compound, symmetry, system, method, remark, result
[Nb(O2)2(OH)(H2O)3] in aqueous solution, -, "distorted dodecahedral, singlet, ligand bound by 4 O; ligand, in any protonation state: peroxide", ωB97M-V/SMD//B3LYP-D4 with no outer waters, -, HOMO energy -9.027 eV; LUMO energy (may be a diffuse state) 0.669 eV; continuum solvation energy -216.7 kJ/mol; dipole moment 14.76 D
the second intermediate in the aqueous cleavage of the Si-N bond of Si(CH3)(NH2)2-NHSiH3 (a cluster model of SiCN) by F⁻, -, "3 further explicit waters, etchant at 1 mol/L, associative path; at this point: adduct", B3LYP-D4/C-PCM, -, Si-N distance (bond to the leaving group) 2.139 Å; Si-F distance (new bond) 1.732 Å; angle between the new bond and the bond to the leaving group 175 degrees
monoclinic Ga2O3, -, "Bi_Ga, 4i Wyckoff site, 6 O neighbours, mean distance 2.00 Å", HSE, -, "distance from the Bi atom to its nearest neighbour, O (charge +2) 2.05 Å; displacement of the Bi atom from the lattice site (charge +2) 0.01 Å; distance from the Bi atom to its nearest neighbour, O (charge +1) 2.14 Å; displacement of the Bi atom from the lattice site (charge +1) 0.10 Å; distance from the Bi atom to its nearest neighbour, O (charge 0) 2.22 Å; displacement of the Bi atom from the lattice site (charge 0) 0.17 Å"
amorphous Ga-Zn oxide (Ga:Zn = 2:1), -, "H atom (neighbours Zn at 1.75 Å (which has 3 O), Ga at 1.76 Å (3 O); nearest O at 2.45 and 2.50 Å) at an O vacancy holding one H (charge -1; as H on metal; the missing O was bonded to 2 Ga and 2 Zn; nearest metals Ga at 1.1 Å, Ga at 1.7 Å, Zn at 2.5 Å, Ga at 3.2 Å and Zn at 3.4 Å)", HSE06 on r2SCAN geometries, "such values missed their lab check, which had only other elements; a learned potential made the glass; metals trap two of the electrons, and in HSE06 such forms are almost never as stable as charge +1; includes a lasting rearrangement of the glass", quadrupole coupling C_Q of ²H 0.052 MHz; field-gradient asymmetry η 0.57
an extra Ba atom in hydrogenated amorphous silicon nitride (SiN:H) with 20% H, -, "charge +2, Fermi level at mid-gap, mean over cells' lowest sites", r2SCAN+rVV10 on r2SCAN geometries, not checked against measurements; the glass is a bond-switching model; the guest binds to a flaw of the glass in some cells, solution energy (against bulk Ba) -1.94 eV; solution energy (against a free Ba atom) -4.14 eV
gaseous HfF2(NMe2)2, -, name: bis(dimethylamido)difluorohafnium, ωB97X-D3(BJ), -, Hf-F distance (center to ligand) 1.940 Å; shortest Hf-N distance (center to ligand) 2.015 Å; longest Hf-N distance (center to ligand) 2.021 Å; F-Hf-F angle 112 degrees; smallest F-Hf-N angle 108 degrees; largest F-Hf-N angle 111 degrees
HfRh3B, Pm-3m, -, r²SCAN, -, lattice constant a 4.096 Å
Si–H oxidation reaction of SiH3-H with the HO2⁻ ion in aqueous solution, -, "3 more waters included explicitly, 1 mol dm⁻³ etchant, oxidation proceeds stepwise", r2SCAN-D4/SMD//B3LYP-D4, this method missed its lab check; the change with temperature is unreliable, "log10 of the Eyring rate per bond in s⁻¹ (80 °C, 1 mol/L of etchant) 6.3"
the aqueous cleavage of the Si-O bond of Si(OH)3-OSi(OH)3 (a cluster model of SiO2) by F⁻, -, "no further explicit waters, etchant at 1 mol/L, associative path", DLPNO-CCSD(T)/CBS//B3LYP-D4 plus ωB97M-V/SMD solvation, "this method missed its lab check; with so few waters the separated reactants lie too high, so the etchant seems too reactive", "Gibbs energy of the reactant complex relative to the separated reactants (25 °C) -66.6 kJ/mol; Gibbs energy of the first transition state relative to the separated reactants (Si-F forms, 25 °C) -41.3 kJ/mol; Gibbs energy of the intermediate relative to the separated reactants (adduct, 25 °C) -67.7 kJ/mol; Gibbs energy of the second transition state relative to the separated reactants (Si-O breaks, 25 °C) -29.5 kJ/mol; Gibbs energy of the product complex relative to the separated reactants (25 °C) -42.0 kJ/mol"
"aqueous conversion of [Mn(HO2)2(H2O)4]⁺ (octahedral, quintet, ligand bound by 2 O, protonated at O ×2) to [Mn(HO2)(H2O2)(OH)(H2O)3]⁺ (octahedral, quintet, ligand bound by 1 O and 1 OH, protonated at O ×2 and coordinated O)", -, "balanced by liquid water; ligand, in any protonation state: peroxide", ωB97M-V/SMD//B3LYP-D4 with no outer waters, not checked against measurements, standard Gibbs energy change at 25 °C 15.2 kJ/mol
"SiO2 (amorphous, surface OSiMe3: 2.1 nm⁻², surface OH: 2.1 nm⁻²)", -, "band of the O-H stretch of weakly hydrogen-bonded OH bonded to Si (2 modes per cell), supercell cross-section 1.5 nm²", r2SCAN+rVV10, "such values missed their lab check in r2SCAN+rVV10; one small patch, and a learned potential made the glass", harmonic wavenumber (intensity-weighted mean) 3729 cm-1; harmonic wavenumber with D in place of H 2716 cm-1
surface reaction MoO2F2(ads) + Si(CH3)3(ads) → MoO2F(ads) + SiF(CH3)3(ads) on Mo(110), -, -, harmonic transition-state theory on rev-vdW-DF2, "this method missed its lab check on barriers; a lower minimum lies just before the saddle; only an estimate, as no saddle converged; further bonds break past the saddle", "log10 of the forward rate constant in s⁻¹ (200 °C, per site at unit coverages) -2.5; log10 of the forward rate constant in s⁻¹ (300 °C, per site at unit coverages) 0.4; log10 of the forward rate constant in s⁻¹ (400 °C, per site at unit coverages) 2.4"